* UNi$_{2}$P$_{2}$ (space group I4/mmm, No. 139): DFT (r2SCAN) mean density of states in a window of roughly ±0.4 eV centred on E$_{F}$ 0.773 states/eV per atom, spin polarization near E$_{F}$ 35.79 %, maximum local spin moment 2.155 μ_B
* ScHfN (space group P3m1), neutral Sc vacancy, 27-atom cell: DFT (r2SCAN) mean density of states in a window of roughly ±0.4 eV centred on E$_{F}$ 0.660 states/eV per atom
* Ti$_{4}$O$_{5}$ (space group I4/m, No. 87), carbon-for-oxygen substitution (5-fold site), 20% C: DFT (r2SCAN) mean density of states in a window of roughly ±0.4 eV centred on E$_{F}$ 0.324 states/eV per atom
* rock-salt InP (space group Fm-3m), N substituting for P, 1 in 16: DFT-PBEsol mean density of states in a window of roughly ±0.4 eV centred on E$_{F}$ 0.434 states/eV per atom
* ZrTe (space group P-6m2, No. 187), selenium-for-tellurium substitution, 1 in 18: DFT (r2SCAN) mean density of states in a window of roughly ±0.4 eV centred on E$_{F}$ 0.223 states/eV per atom
* ZrNb$_{2}$P (space group Cmcm, No. 63): v2-sregTM mean density of states in a window of roughly ±0.4 eV centred on E$_{F}$ 0.523 states/eV per atom
* MnCo2Ge (space group P4/mmm), Si substituting for Ge, 25% Si: DFT-PBEsol mean density of states in a window of roughly ±0.4 eV centred on E$_{F}$ 0.451 states/eV per atom, spin polarization near E$_{F}$ 49.41 %, total magnetization of the cell 20 μ_B, maximum local spin moment 2.952 μ_B
* TaCo$_{2}$In (space group Fm-3m, No. 225), tin-for-indium substitution, 25% Sn: DFT (r2SCAN) mean density of states in a window of roughly ±0.4 eV centred on E$_{F}$ 0.151 states/eV per atom, spin polarization near E$_{F}$ 90.51 %, total magnetization of the cell 9 μ_B, maximum local spin moment 1.271 μ_B